DFT results

Q: What does DFT-r2SCAN give for oxygen on the arsenic sublattice at the As core of an undissociated 60° perfect dislocation in gallium monoarsenide (GaAs) in F-43m (Burgers vector 1/2⟨110⟩, line along ⟨110⟩, glide plane (111), core structure: glide set, with a 5/7 ring and a single period, one defect per 16.0 Å of line)?
A: The distance from O to its nearest atom (at the core, charge +1) is 1.93 Å, the Löwdin charge of O (at the core, charge +1) is -0.68 e, the distance of its best site from the core's centre (charge +1) is 2.2 Å and the excess Voronoi volume of its best site in the clean core (charge +1) is -3.2 %.